Computed values

According to r2SCAN+SOC, trigonal Hf2Zr3N4 (10-11) (space group P-3m1) (8.2 Å film) has a density of states within about 0.2 eV of the Fermi energy of 0.375 states/eV per atom.
At the HSE06 hybrid DFT level, hexagonal Sc2TeSe (11-20) (space group P-6m2) (7.7 Å film) shows a theoretical band gap of 0.00 eV.
According to PBEsol+D3(BJ), Ag2ZnSiS4 (space group Pc) has a theoretical maximum bandgap in the neighbourhood of the Fermi energy of 1.784 eV and a theoretical ε(lowest unoccupied) − ε(highest occupied) of 1.784 eV. Measurements on Ag2ZnSiS4 (Pc) find a band gap of 3.28 eV (monoclinic, direct).
At the GGA-PBEsol level, the (010) surface of Ba6PtAs2 (space group C2/m) (6.9 Å film) shows a density of states within about 0.2 eV of the Fermi energy of 0.908 states/eV per atom.
At the r2SCAN meta-GGA level, orthorhombic MnAu5Cu6 (001) (space group Immm) (11.8 Å film) shows an E_surf of 1.26 J/m2.
At the AM05 level, neutral lithium at an interstitial site in tetragonal KLaTi2O6 (space group P4/mmm) (40-atom cell, from the pure elements) (remark: doubtful: it includes the strain energy of another functional's geometry) shows an energy of formation of 0.65 eV.
According to HISS, tetragonal Sr2PdAg (space group P4/mmm) has a density of states within about 0.2 eV of the Fermi energy of 0.391 states/eV per atom and a Fermi velocity averaged over the Fermi surface of 7.023 10⁵ m/s.
According to PBEsol+D3(BJ), hexagonal elemental bismuth (10-10) (space group P6_3/mmc) (9.3 Å film) (remark: doubtful: it includes the strain energy of another functional's geometry) has an E_surf of 0.46 J/m2. In experiments on Bi (phase not stated), the mean surface energy is 0.55 J/m² (523 K).
At the MS0 level, hexagonal AuCu6Sn5 (space group P-6m2) shows a density of states within about 0.4 eV of the Fermi energy of 0.359 states/eV per atom.
According to DFT-LDA, Ge substituting for Bi in BiTeSe4 (space group P-1) (1 in 6) (remark: doubtful: it includes the strain energy of another functional's geometry) has an energy of substitution of 0.00 eV.
At the PET-OMat-S (machine-learned potential) level, tetragonal Ag5Al4 (space group I4/mmm) shows a mean atomic volume of 16.9 Å³ per atom.
According to HSE06 hybrid DFT, sulfur at the oxygen position in rhombohedral BiGaO3 (space group R-3) (1 in 24) (remark: doubtful: it relaxed to a cell whose proportions differ from the given one's by over 8%) has a theoretical maximum bandgap in the neighbourhood of the Fermi energy of 4.031 eV and a theoretical ε(lowest unoccupied) − ε(highest occupied) of 4.031 eV.
According to HSE06 hybrid DFT, the (110) surface of Fe2NiGa (space group F-43m) (6.0 Å film) has a density of states within about 0.2 eV of the Fermi energy of 0.280 states/eV per atom and a maximum site-projected spin moment of 3.303 μB.
At the r2SCAN meta-GGA level, Mn substituting for Cu (site 1 of 4) in Ag3Cu7 (space group R-3m) (14.3% Mn) (remark: doubtful) shows a cell parameter along the c axis of 64.08 angstrom.
According to GGA-PBEsol, zinc at the cadmium position in cubic Rb2MgCdF6 (space group Fm-3m) (1 in 4) has a theoretical maximum bandgap in the neighbourhood of the Fermi energy of 5.026 eV and a theoretical ε(lowest unoccupied) − ε(highest occupied) of 5.026 eV.
According to GGA-PBEsol, neutral boron at an interstitial site in trigonal Ca3YAl8 (space group P3m1) (36-atom cell) has a density of states within about 0.4 eV of the Fermi energy of 0.476 states/eV per atom.